Computed values

At the PBEsol level, Zr₄Si₃Ge (P2/m) shows a mean bond length between the Zr site and its 12 nearest neighbours of 2.973 Å.

At the PBE level, Zr₂Ni₂GeSi₃ (Pm) shows a mean bond length between the Zr site and its 12 nearest neighbours of 2.935 Å.

According to r²SCAN, WZr3Si2Ge2 (Pm) has a mean bond length between the Zr site and its 12 nearest neighbours of 3.024 Å.

According to PBEsol, HfZr (Cm) has a mean bond length between the Zr site and its 12 nearest neighbours of 3.151 Å.